{"compound": "amorphous In-Ga-Zn-O (In:Ga:Zn = 3:1:2)", "system": "O atom (bonded to 1 In, 1 Ga and 2 Zn; 3.45 Å from the defect) at interstitial H (charge -1; as a hydroxyl; nearest metals Zn at 2.4 Å, Zn at 2.4 Å, Zn at 2.6 Å, In at 2.6 Å and In at 2.7 Å)", "method": "r²SCAN", "remark": "such values missed their lab check; a learned potential made the glass; it may ionize in a larger cell; metals trap two of the electrons, and in HSE06 such forms are almost never as stable as charge +1", "NQCC C_Q for ¹⁷O [MHz]": 2.11, "EFG tensor asymmetry": 0.54}
{"compound": "Si(001)-(2×1):H", "system": "reaction GaCl3(g) + H* → GaCl2* + HCl(g) (exchange with a surface group; the two bonds swap partners) at a surface Si atom, 2.36 nm² surface cell", "method": "rev-vdW-DF2//r2SCAN+rVV10", "remark": "not checked against measurements", "Ea (relative to the adsorbed state) [eV]": 1.12, "energy of the transition state above the separated reactants [eV]": 0.52, "backward barrier from the adsorbed products [eV]": 0.74, "energetic span δE, max(Ej − Ei) with state j after state i, desorption included [eV]": 1.12}
{"compound": "baddeleyite-type hafnium oxide", "system": "lanthanum atom occupying a hafnium lattice site (La_Hf), total spin moment of 3 μB in the +2 charge state and 2 μB in the +1 charge state", "method": "HISS", "remark": "the same atoms are lower as another defect; such values missed their lab check", "classical (Franck-Condon) emission energy for radiative electron capture at charge +2 [eV]": 4.35}
{"compound": "gas-phase reaction Si(CH3)3(OH) → Si(CH3)2(O) + CH4", "method": "r2SCAN+rVV10//PBE0-D3(BJ)", "remark": "the same calculation in ωB97M-V missed its lab check on main-group barriers", "activation enthalpy at 298 K (one step) [kJ mol⁻¹]": 242.0}
{"compound": "Al substituting for Ni at the asymmetric 52.2° grain boundary (3 -4 0)/(2 -11 10) (Σ75) in CsCl-type NiAl", "system": "lowest arrangement found, 6.5 antisite atoms per nm²", "method": "r²SCAN", "remark": "not checked against measurements; may depend on the cell's size", "average segregation energy per antisite atom relative to a substitutional site in bulk NiAl (negative if bound) [eV]": -1.15}
{"compound": "(001) silicon with a nitrided SiO2 dielectric", "system": "Si atom (bonded to 3 Si at 2.34 to 2.37 Å; 0.0 Å from the defect's centre; 0.3 Å into the Si from the interface) at a Si dangling bond (backed by three Si, a model of the Pb1 centre) (charge -1; 0.3 Å into the Si from the interface) in a stack", "method": "HSE06 ΔSCF", "remark": "atoms' shifts narrowly missed their lab check; one small model of the interface; the frozen core made Si's shifts 12% too large in test molecules", "XPS binding-energy shift of Si 2p from the same atom's defect-free value [eV]": -1.69}
{"compound": "the reaction CH2CHCCH* + O* → CHCHCCH* + OH* on Mo(110)", "method": "rev-vdW-DF2", "remark": "not checked against measurements", "reaction energy at infinite separation of the adsorbed species [eV]": 0.78}
{"compound": "gaseous AcOH", "system": "name: acetic acid", "method": "ωB97M-V//ωB97X-D3(BJ)", "O(2p) character of the hole left by vertical ionisation [%]": 86, "C(2p) character of the hole left by vertical ionisation [%]": 9, "RMS radius of the orbital vacated by vertical ionization [Å]": 1.3}